RPBE run on Ag substituting for Al at the Σ5 (210)[001] symmetric tilt grain boundary in L12 Al3Sc, solute coverage 0.89 atoms/nm² (remark: not checked against measurements) finished: most-stable-site segregation energy, bulk Al3Sc same-site reference, negative when bound = -0.49 eV